Ga₂O₃ in the amorphous phase, O atom (of a hydroxyl; neighbours Ga at 1.90 Å (which has 5 O), Ga at 2.01 Å (6 O); H at 0.969 Å; 0.97 Å from the defect) at interstitial H (charge +1; as a hydroxyl; nearest metals Ga at 2.3 Å, Ga at 2.6 Å, Ga at 2.7 Å, Ga at 2.8 Å and Ga at 2.9 Å), broadening width 1 eV, energies corrected to reproduce the experimental peak in ZnO by LAK with a full core hole on r2SCAN geometries (remark: such values missed their lab check; a learned potential made the glass; includes a lasting rearrangement of the glass) -> O K-edge absorption onset at a cross section of 0.25 Mb 533.90 eV, O K-edge XAS centroid (528–548 eV) 539.64 eV, oxygen K-edge absorption peak energy (1st of 2 peaks) 536.0 eV, energy of the 2nd of 2 maxima in the oxygen K-edge X-ray absorption spectrum 541.7 eV
amorphous In-Ga-Zn oxide (In:Ga:Zn = 2:1:2), O atom (neighbours Zn at 2.00 Å (which has 4 O), In at 2.09 Å (6 O), In at 2.10 Å (5 O)), defect-free, quenched sample 1, 1 eV broadening, energy scale calibrated to ZnO's measured peak by r2SCAN with a full core hole (remark: such values missed their lab check; a learned potential made the glass) -> O K-edge absorption onset at a cross section of 0.25 Mb 530.99 eV, O K-edge XAS centroid (528–548 eV) 538.22 eV, oxygen K-edge absorption peak energy (1st of 3 peaks) 533.1 eV, energy of the 2nd of 3 maxima in the oxygen K-edge X-ray absorption spectrum 537.3 eV, E_peak (O K-edge absorption, peak 3 of 3) 542.7 eV
amorphous InGaZnO4, O atom (of a hydroxyl; neighbours Zn at 1.99 Å (which has 5 O), Ga at 2.01 Å (5 O), Zn at 2.25 Å (4 O); H at 0.989 Å; 0.99 Å from the defect) at interstitial H (charge +1; as a hydroxyl; nearest metals Ga at 2.5 Å, Zn at 2.5 Å, Zn at 2.7 Å, Ga at 2.7 Å and Ga at 2.8 Å), 1 eV broadening, energy scale calibrated to ZnO's measured peak by LAK with a full core hole on r2SCAN geometries (remark: such values missed their lab check; a learned potential made the glass; includes a lasting rearrangement of the glass) -> O K-edge absorption onset at a cross section of 0.25 Mb 533.67 eV, O K-edge XAS centroid (528–548 eV) 539.70 eV, oxygen K-edge absorption peak energy (1st of 2 peaks) 536.8 eV, energy of the 2nd of 2 maxima in the oxygen K-edge X-ray absorption spectrum 538.9 eV
amorphous 1:1:4 indium-gallium-zinc oxide, O atom (neighbours Zn at 1.89 Å (which has 4 O), Zn at 1.99 Å (4 O), Zn at 2.03 Å (4 O), Zn at 2.08 Å (4 O)), defect-free quenched configuration #4, spectral broadening 1 eV, measured ZnO peak used as the energy calibration standard by r2SCAN with half a core hole (remark: such values missed their lab check; a learned potential made the glass) -> O K-edge absorption onset at a cross section of 0.25 Mb 532.06 eV, O K-edge XAS centroid (528–548 eV) 538.71 eV, oxygen K-edge absorption peak energy (1st of 3 peaks) 535.8 eV, energy of the 2nd of 3 maxima in the oxygen K-edge X-ray absorption spectrum 541.0 eV, E_peak (O K-edge absorption, peak 3 of 3) 547.3 eV
amorphous 2:1:1 indium-gallium-zinc oxide, O atom (neighbours Ga at 1.87 Å (which has 5 O), In at 2.09 Å (4 O), In at 2.19 Å (5 O); 1.52 Å from the defect) at an O vacancy (charge +2; the missing O was bonded to 2 In, 1 Ga and 1 Zn; nearest metals In at 2.1 Å, Zn at 2.4 Å, Ga at 2.4 Å, In at 2.7 Å and In at 3.5 Å), broadening width 1 eV, energies corrected to reproduce the experimental peak in ZnO by r2SCAN with a full core hole (remark: such values missed their lab check; a learned potential made the glass; the structure isn't a minimum in HSE06) -> O K-edge absorption onset at a cross section of 0.25 Mb 531.75 eV, O K-edge XAS centroid (528–548 eV) 538.63 eV, oxygen K-edge absorption peak energy (1st of 4 peaks) 533.8 eV, energy of the 2nd of 4 maxima in the oxygen K-edge X-ray absorption spectrum 537.1 eV, E_peak (O K-edge absorption, peak 3 of 4) 539.2 eV, X-ray absorption peak energy Ep (O K edge, 4th of 4 peaks) 544.3 eV
amorphous 3:1:1 indium-gallium-zinc oxide, O atom (neighbours Ga at 1.82 Å (which has 5 O), Zn at 1.93 Å (4 O), In at 2.11 Å (5 O); 2.78 Å from the defect) at an O vacancy (charge +2; the missing O was bonded to 2 In and 1 Zn; nearest metals In at 2.6 Å, In at 2.6 Å, Zn at 2.9 Å, Ga at 3.1 Å and In at 3.5 Å), broadening width 1 eV, energies corrected to reproduce the experimental peak in ZnO by r2SCAN with half a core hole (remark: such values missed their lab check; a learned potential made the glass; includes a lasting rearrangement of the glass) -> O K-edge absorption onset at a cross section of 0.25 Mb 531.26 eV, O K-edge XAS centroid (528–548 eV) 539.11 eV, oxygen K-edge absorption peak energy (1st of 3 peaks) 534.8 eV, energy of the 2nd of 3 maxima in the oxygen K-edge X-ray absorption spectrum 537.2 eV, E_peak (O K-edge absorption, peak 3 of 3) 543.6 eV
amorphous 5:1:3 indium-gallium-zinc oxide, O atom (neighbours Ga at 1.84 Å (which has 4 O), Zn at 2.00 Å (4 O), In at 2.20 Å (6 O), In at 2.44 Å (6 O)), defect-free quenched configuration #2, spectral broadening 1 eV, measured ZnO peak used as the energy calibration standard by r2SCAN with half a core hole (remark: such values missed their lab check; a learned potential made the glass) -> O K-edge absorption onset at a cross section of 0.25 Mb 532.15 eV, O K-edge XAS centroid (528–548 eV) 538.64 eV, oxygen K-edge absorption peak energy (1st of 2 peaks) 534.0 eV, energy of the 2nd of 2 maxima in the oxygen K-edge X-ray absorption spectrum 537.5 eV
amorphous oxide of In and Ga in the atomic ratio 1:1, O atom (neighbours Ga at 1.86 Å (which has 5 O), In at 2.10 Å (5 O), In at 2.17 Å (6 O), Ga at 2.31 Å (5 O)), defect-free quenched configuration #2, spectral broadening 1 eV, measured ZnO peak used as the energy calibration standard by r2SCAN with half a core hole (remark: such values missed their lab check; a learned potential made the glass) -> O K-edge absorption onset at a cross section of 0.25 Mb 531.74 eV, O K-edge XAS centroid (528–548 eV) 538.83 eV, oxygen K-edge absorption peak energy (1st of 3 peaks) 533.5 eV, energy of the 2nd of 3 maxima in the oxygen K-edge X-ray absorption spectrum 535.3 eV, E_peak (O K-edge absorption, peak 3 of 3) 539.0 eV
amorphous 1:1:2 indium-gallium-zinc oxide, O atom (neighbours Zn at 1.94 Å (which has 4 O), Zn at 1.94 Å (4 O), Zn at 2.00 Å (4 O), In at 2.25 Å (5 O)), defect-free quenched configuration #1, spectral broadening 1 eV, measured ZnO peak used as the energy calibration standard by LAK with a full core hole on r2SCAN geometries (remark: such values missed their lab check; a learned potential made the glass) -> O K-edge absorption onset at a cross section of 0.25 Mb 531.80 eV, O K-edge XAS centroid (528–548 eV) 538.70 eV, oxygen K-edge absorption peak energy (1st of 3 peaks) 534.1 eV, energy of the 2nd of 3 maxima in the oxygen K-edge X-ray absorption spectrum 538.4 eV, E_peak (O K-edge absorption, peak 3 of 3) 541.5 eV
amorphous oxide of In and Ga in the atomic ratio 3:1, O atom (neighbours In at 2.07 Å (which has 5 O), In at 2.10 Å (5 O), In at 2.43 Å (6 O), In at 2.43 Å (6 O)), defect-free quenched configuration #3, spectral broadening 1 eV, measured ZnO peak used as the energy calibration standard by LAK with a full core hole on r2SCAN geometries (remark: such values missed their lab check; a learned potential made the glass) -> O K-edge absorption onset at a cross section of 0.25 Mb 531.43 eV, O K-edge XAS centroid (528–548 eV) 537.87 eV, oxygen K-edge absorption peak energy (1st of 3 peaks) 532.9 eV, energy of the 2nd of 3 maxima in the oxygen K-edge X-ray absorption spectrum 538.4 eV, E_peak (O K-edge absorption, peak 3 of 3) 543.2 eV
amorphous 1:3:6 indium-gallium-zinc oxide, O atom (neighbours Ga at 1.90 Å (which has 5 O), Zn at 1.91 Å (4 O), Zn at 2.01 Å (5 O), Zn at 2.22 Å (4 O)), defect-free quenched configuration #4, spectral broadening 1 eV, measured ZnO peak used as the energy calibration standard by r2SCAN with a full core hole (remark: such values missed their lab check; a learned potential made the glass) -> O K-edge absorption onset at a cross section of 0.25 Mb 532.19 eV, O K-edge XAS centroid (528–548 eV) 538.77 eV, oxygen K-edge absorption peak energy (1st of 3 peaks) 534.3 eV, energy of the 2nd of 3 maxima in the oxygen K-edge X-ray absorption spectrum 538.6 eV, E_peak (O K-edge absorption, peak 3 of 3) 541.3 eV
amorphous 4:2:3 indium-gallium-zinc oxide, O atom (neighbours Ga at 1.86 Å (which has 4 O), In at 2.10 Å (6 O), In at 2.11 Å (6 O)), quenched structure 3 without defects, reorganized into a lower-energy form, spectrum broadened by 1 eV, energy scale aligned using the measured ZnO peak by r2SCAN with a full core hole (remark: such values missed their lab check; a learned potential made the glass) -> O K-edge absorption onset at a cross section of 0.25 Mb 531.66 eV, O K-edge XAS centroid (528–548 eV) 538.36 eV, oxygen K-edge absorption peak energy (1st of 3 peaks) 533.5 eV, energy of the 2nd of 3 maxima in the oxygen K-edge X-ray absorption spectrum 537.1 eV, E_peak (O K-edge absorption, peak 3 of 3) 538.9 eV
In₂O₃ in the amorphous phase, O atom (neighbours In at 2.10 Å (which has 5 O), In at 2.17 Å (5 O), In at 2.27 Å (5 O), In at 2.39 Å (6 O); 2.72 Å from the defect) at an O vacancy (charge 0; the missing O was bonded to 4 In; nearest metals In at 2.0 Å, In at 2.0 Å, In at 2.4 Å, In at 2.7 Å and In at 4.0 Å), broadening width 1 eV, energies corrected to reproduce the experimental peak in ZnO by LAK with a full core hole on r2SCAN geometries (remark: such values missed their lab check; a learned potential made the glass; it may ionize in a larger cell) -> O K-edge absorption onset at a cross section of 0.25 Mb 531.34 eV, O K-edge XAS centroid (528–548 eV) 537.96 eV, oxygen K-edge absorption peak energy (1st of 3 peaks) 533.4 eV, energy of the 2nd of 3 maxima in the oxygen K-edge X-ray absorption spectrum 538.0 eV, E_peak (O K-edge absorption, peak 3 of 3) 544.8 eV
amorphous 1:3:2 indium-gallium-zinc oxide, O atom (neighbours Zn at 1.96 Å (which has 5 O), Zn at 2.05 Å (5 O), Zn at 2.05 Å (5 O), In at 2.11 Å (6 O)), defect-free quenched configuration #3, spectral broadening 1 eV, measured ZnO peak used as the energy calibration standard by r2SCAN with half a core hole (remark: such values missed their lab check; a learned potential made the glass) -> O K-edge absorption onset at a cross section of 0.25 Mb 531.82 eV, O K-edge XAS centroid (528–548 eV) 538.91 eV, oxygen K-edge absorption peak energy (1st of 3 peaks) 534.6 eV, energy of the 2nd of 3 maxima in the oxygen K-edge X-ray absorption spectrum 537.4 eV, E_peak (O K-edge absorption, peak 3 of 3) 540.8 eV
amorphous 1:2:1 indium-gallium-zinc oxide, O atom (neighbours Ga at 1.84 Å (which has 4 O), Ga at 1.93 Å (5 O), In at 2.10 Å (5 O), Zn at 2.30 Å (5 O)), defect-free quenched configuration #1, spectral broadening 1 eV, measured ZnO peak used as the energy calibration standard by LAK with a full core hole on r2SCAN geometries (remark: such values missed their lab check; a learned potential made the glass) -> O K-edge absorption onset at a cross section of 0.25 Mb 532.74 eV, O K-edge XAS centroid (528–548 eV) 538.72 eV, oxygen K-edge absorption peak energy (1st of 2 peaks) 534.8 eV, energy of the 2nd of 2 maxima in the oxygen K-edge X-ray absorption spectrum 537.4 eV
amorphous 10:1:1 indium-gallium-zinc oxide, O atom (neighbours In at 2.06 Å (which has 4 O), In at 2.20 Å (6 O), In at 2.20 Å (6 O), In at 2.42 Å (5 O); 2.83 Å from the defect) at an O vacancy (charge 0; the missing O was bonded to 2 In and 1 Ga; nearest metals Ga at 1.8 Å, In at 2.1 Å, In at 2.6 Å, In at 3.1 Å and In at 3.2 Å), broadening width 1 eV, energies corrected to reproduce the experimental peak in ZnO by r2SCAN with half a core hole (remark: such values missed their lab check; a learned potential made the glass; it may ionize in a larger cell) -> O K-edge absorption onset at a cross section of 0.25 Mb 531.17 eV, O K-edge XAS centroid (528–548 eV) 538.13 eV, oxygen K-edge absorption peak energy (1st of 3 peaks) 534.0 eV, energy of the 2nd of 3 maxima in the oxygen K-edge X-ray absorption spectrum 538.5 eV, E_peak (O K-edge absorption, peak 3 of 3) 541.4 eV
amorphous In-Ga-Zn oxide (In:Ga:Zn = 3:1:2), O atom (neighbours Ga at 1.90 Å (which has 5 O), In at 2.04 Å (5 O), In at 2.20 Å (6 O)), defect-free, quenched sample 2, 1 eV broadening, energy scale calibrated to ZnO's measured peak by r2SCAN with a full core hole (remark: such values missed their lab check; a learned potential made the glass) -> O K-edge absorption onset at a cross section of 0.25 Mb 531.60 eV, O K-edge XAS centroid (528–548 eV) 538.17 eV, oxygen K-edge absorption peak energy (1st of 4 peaks) 534.2 eV, energy of the 2nd of 4 maxima in the oxygen K-edge X-ray absorption spectrum 537.3 eV, E_peak (O K-edge absorption, peak 3 of 4) 541.3 eV, X-ray absorption peak energy Ep (O K edge, 4th of 4 peaks) 543.6 eV
amorphous 2:2:1 indium-gallium-zinc oxide, O atom (neighbours In at 2.08 Å (which has 5 O), In at 2.13 Å (5 O), In at 2.13 Å (6 O)), defect-free quenched configuration #1, spectral broadening 1 eV, measured ZnO peak used as the energy calibration standard by LAK with a full core hole on r2SCAN geometries (remark: such values missed their lab check; a learned potential made the glass) -> O K-edge absorption onset at a cross section of 0.25 Mb 531.02 eV, O K-edge XAS centroid (528–548 eV) 538.23 eV, oxygen K-edge absorption peak energy (1st of 3 peaks) 532.4 eV, energy of the 2nd of 3 maxima in the oxygen K-edge X-ray absorption spectrum 536.9 eV, E_peak (O K-edge absorption, peak 3 of 3) 543.3 eV
amorphous In-Zn oxide (In:Zn = 1:1), O atom (neighbours Zn at 1.91 Å (which has 4 O), Zn at 2.02 Å (5 O), Zn at 2.06 Å (4 O), In at 2.23 Å (6 O)), defect-free, quenched sample 4, 1 eV broadening, energy scale calibrated to ZnO's measured peak by LAK with a full core hole on r2SCAN geometries (remark: such values missed their lab check; a learned potential made the glass) -> O K-edge absorption onset at a cross section of 0.25 Mb 531.67 eV, O K-edge XAS centroid (528–548 eV) 538.46 eV, oxygen K-edge absorption peak energy (1st of 2 peaks) 534.6 eV, energy of the 2nd of 2 maxima in the oxygen K-edge X-ray absorption spectrum 543.9 eV
amorphous oxide of In and Zn in the atomic ratio 1:3, O atom (neighbours Zn at 1.96 Å (which has 4 O), Zn at 2.02 Å (4 O), Zn at 2.03 Å (4 O), In at 2.13 Å (5 O)), defect-free quenched configuration #1, spectral broadening 1 eV, measured ZnO peak used as the energy calibration standard by r2SCAN with a full core hole (remark: such values missed their lab check; a learned potential made the glass) -> O K-edge absorption onset at a cross section of 0.25 Mb 531.62 eV, O K-edge XAS centroid (528–548 eV) 538.73 eV, oxygen K-edge absorption peak energy (1st of 3 peaks) 533.4 eV, energy of the 2nd of 3 maxima in the oxygen K-edge X-ray absorption spectrum 535.9 eV, E_peak (O K-edge absorption, peak 3 of 3) 545.9 eV